First-principles data

Crystal, Symmetry, Case, Method, Result
RePN4, R-3m, -, r2SCAN+rVV10, ρ 4.50 g/cm³; energy relative to the most stable decomposition products 234 meV per atom; energy of cohesion 5.14 eV per atom
LiBaP, P6₃/mmc, -, r2SCAN+rVV10, ρ 3.82 g/cm³; energy relative to the most stable decomposition products -41 meV per atom; energy of cohesion 3.58 eV per atom
Fe₂OCl₄, P1̄, -, r2SCAN+U+rVV10, ρ 2.60 g/cm³
Mn₃CrO₄, P4̄2m, -, r2SCAN+U, ρ 4.63 g/cm³; energy relative to the most stable decomposition products 189 meV per atom
HfCl₂F₂, I4/mmm, -, r2SCAN+rVV10, ρ 4.01 g/cm³; energy of cohesion 5.26 eV per atom
CsUO₃Cl, P2₁/m, -, DFT (r2SCAN), ρ 5.43 g/cm³; energy relative to the most stable decomposition products -28 meV per atom; energy of cohesion 5.60 eV per atom
CuCrOCl2, C2/c, -, DFT-PBE, ρ 3.81 g/cm³; energy relative to the most stable decomposition products 243 meV per atom; energy of cohesion 3.64 eV per atom; density of states at the Fermi energy 0.16 per eV per atom
K₃BiV₂O₈, P3̄m1, -, DFT (r2SCAN), ρ 3.93 g/cm³; energy relative to the most stable decomposition products 26 meV per atom; energy of cohesion 4.94 eV per atom
TiMoN2, P63/mmc, no spin, DFT (r2SCAN), ρ 7.27 g/cm³; energy of cohesion 6.09 eV per atom; density of states at the Fermi energy 0.434 per eV per atom
LiSrTl, P6̄2m, -, DFT (r2SCAN), ρ 5.36 g/cm³; energy relative to the most stable decomposition products 49 meV per atom; energy of cohesion 2.14 eV per atom
PbC₆ClF, P1̄, -, r2SCAN+rVV10, ρ 4.34 g/cm³; energy relative to the most stable decomposition products 52 meV per atom; energy of cohesion 6.37 eV per atom; density of states at the Fermi energy 0.00 per eV per atom
CuZnP, F4̄3m, -, DFT (r2SCAN), ρ 5.96 g/cm³; energy of cohesion 3.06 eV per atom
ScFeH7, R3m, -, DFT (r2SCAN), ρ 2.86 g/cm³; energy relative to the most stable decomposition products 47 meV per atom; energy of cohesion 3.00 eV per atom
Li₃Hg, I4/mmm, -, DFT (r2SCAN), ρ 5.29 g/cm³; energy relative to the most stable decomposition products 14 meV per atom; energy of cohesion 1.57 eV per atom; density of states at the Fermi energy 0.35 per eV per atom
YAuIn, P6̄2m, -, DFT (r2SCAN), ρ 9.74 g/cm³; energy of cohesion 4.18 eV per atom; density of states at the Fermi energy 0.34 per eV per atom
YPtCd2, Fm-3m, -, DFT (r2SCAN), ρ 10.55 g/cm³; energy relative to the most stable decomposition products 221 meV per atom; energy of cohesion 3.49 eV per atom; density of states at the Fermi energy 0.40 per eV per atom